Compound; Symmetry; Method; Result
FrBi2F7; Cmmm; r2SCAN; "electron effective mass along c 0.22 m₀; electron effective mass along b 9.0 m₀; me* along a 14 m₀"
TlHg3Se2; C2/m; r2SCAN+rVV10; "electric field gradient (EFG) Vzz at thallium nuclei -3.15 ×10²¹ V/m²; EFG asymmetry (Tl) 0.31"
LaH(CN2); P21/m; r2SCAN+SOC; r2SCAN band gap with spin-orbit coupling 3.44 eV
ZrIn2Sb; P4mm; r2SCAN; "interband part of Im ε(ω) at a photon energy of 0.5 eV 72; interband part of Im ε(ω) at a photon energy of 0.75 eV 65; interband part of Im ε(ω) at a photon energy of 1 eV 45; interband part of Im ε(ω) at a photon energy of 1.25 eV 47; interband part of Im ε(ω) at a photon energy of 1.5 eV 40; interband part of Im ε(ω) at a photon energy of 2 eV 28"